Calculated properties

According to PET-MAD-S 1.6 (machine-learned potential), CsHgBr3 (space group Pm-3m) (-2% strain applied along the [111] axis) has a strain-induced change in total energy of 1.329 meV per atom and an axial stress under uniaxial loading (tensile positive) of -0.603 GPa.

According to PET-OMat-S (machine-learned potential), ThCu2Sn2 (space group P4/nmm) (biaxially strained by +2% in the (001) plane, cell otherwise fixed) has a strain-induced change in total energy of 9.473 meV per atom and an average of the two in-plane principal stresses (tension taken as positive) of 3.469 GPa.

At the rev-vdW-DF2 level, Tl2SnTe3 (space group C2/m) (-1.2% isotropic strain within the (001) plane) shows a strain-induced change in total energy of 1.528 meV per atom and an average of the two in-plane principal stresses (tension taken as positive) of -0.585 GPa.

At the GGA-PBEsol level, Cu6InAuS4 (space group R-3) (-1.5% biaxial strain in the (10-10) plane, other dimensions held) shows a strain-induced change in total energy of 2.716 meV per atom and an average of the two in-plane principal stresses (tension taken as positive) of -1.595 GPa.

At the GGA-PBEsol level, Pb2ZrTiO6 (lead zirconate titanate 50/50) (space group Pmm2) (+0.8% isotropic strain within the (001) plane) shows a strain-induced change in total energy of 0.944 meV per atom and an average of the two in-plane principal stresses (tension taken as positive) of 1.548 GPa.

At the PET-OMAD-S (machine-learned potential) level, NaMg14Nb (space group P-6m2) (-1.5% isotropic strain within the (11-20) plane) shows a strain-induced change in total energy of 2.550 meV per atom and an average of the two in-plane principal stresses (tension taken as positive) of -1.220 GPa.

According to PBE+D3(BJ), MgZnO2 (space group Pmma) (-2% biaxial strain in the (100) plane) has a strain-induced change in total energy of 7.815 meV per atom and an average of the two in-plane principal stresses (tension taken as positive) of -5.607 GPa.

At the MACE-MPA-0+D3(BJ) (machine-learned potential) level, Y2Sc3N5 (space group C2/m) (+1.5% isotropic strain within the (001) plane) shows a strain-induced change in total energy of 7.574 meV per atom and an average of the two in-plane principal stresses (tension taken as positive) of 6.275 GPa.